DFT results

Formula; System; Functional; qB(reacting Cu, TS) from Bader charge analysis [e]; qB(reacting N, TS) from Bader charge analysis [e]; qB(reacting Mo, TS) from Bader charge analysis [e]; qB(reacting Cl, TS) from Bader charge analysis [e]
clean Cu(100); "reaction [C6H6N]* + MoCl5 → Cl* + [C6H6N]MoCl4* at a full inhibitor layer of aniline (bound by aniline → C6H6N* + ½ H2; 3.9 per nm²), 1.01 nm² cell"; r²SCAN+rVV10; 0.17; -1.18; 1.81; -0.56